ωB97M-V/SMD//B3LYP-D4 with no outer waters run on aqueous conversion of [Si(C2H3O2)2(OH)2] (tetrahedral, singlet, ligand bound by 2 carboxyl O) to [Si(C2H3O2)2(OH)2(H2O)] (trigonal bipyramidal, singlet, ligand bound by 2 carboxyl O), balanced by liquid water; ligand, in any protonation state: acetate (remark: not checked against measurements) finished: standard Gibbs free energy change at 25 °C = 24.1 kJ mol⁻¹
r2SCAN+rVV10 run on pseudomorphic Ni/Ti(0001) (remark: this method missed its lab check on wetting; the slab's magnetism may be an artefact) finished: wetting energy per atom for monolayer 1 (relative to unstrained bulk metal, negative if wetting is favorable) = -0.13 eV, energy cost per atom of growing monolayer 2 from strain-free bulk metal = 0.76 eV, energy cost per atom of growing monolayer 3 from strain-free bulk metal = 0.56 eV, γ(1 ML/substrate) − γ(bare substrate), with μ_metal = E_bulk = -0.28 J/m2, binding energy per atom of the first monolayer relative to free atoms (positive = bound) = 4.98 eV, subsurface burial energy of the first monolayer, per atom (negative if burial is favored) = 0.14 eV